DFT results

[r2SCAN+U+rVV10] NiSn(BO₃)₂ (101̄4) surface (No. 148): electron affinity (semilocal DFT) = 3.80 eV, E_vac − E_VBM (semilocal DFT) = 7.78 eV
[r2SCAN+rVV10] ScZrN2 (P4/mmm) (remark: 100% if the elements aren't told apart): proportion of the equilibrium particle surface occupied by the dominant facet type = 67 %
[r²SCAN] ScZrSb (P4/nmm), (001) surface: surface energy γ = 0.86 J/m^2
[r2SCANh] Mg3ZnS4 (P-43m): computed bandgap energy = 4.21 eV
[r²SCAN] ZnZr₄N₃ (No. 194), neutral V_{N} defect: vacancy-induced change in total magnetic moment = 0.00 Bohr magnetons
[HSE] Ga₂₇As₂₆N (No. 1): bandgap calculated with spin–orbit coupling (SOC) = 0.96 eV
[r2SCAN+U+rVV10] silver orthomolybdate (Ag₂MoO₄) (No. 227): magnetization M = 0.00 μB per atom
[r²SCAN] Ni₆ZnGa₈ (No. 148): DFT-r2SCAN adsorption energy of atomic hydrogen = -0.49 eV, r²SCAN adsorption energy of CO = -1.532 eV